DFT results

Q: What does PBEsol+SOC give for fluorite AmO2 (+2.25% (001) biaxial strain)?
A: The magnetic moment is 1.55 μB per atom.

Task: estimate the HISS result for Sm4SbSe3 (I4/mmm) (-1% biaxial strain in the (001) plane) (remark: doubtful: the cells may be in different spin or electronic states, so their differences needn't come from the stated change).
Answer: magnetic moment 2.88 μB per atom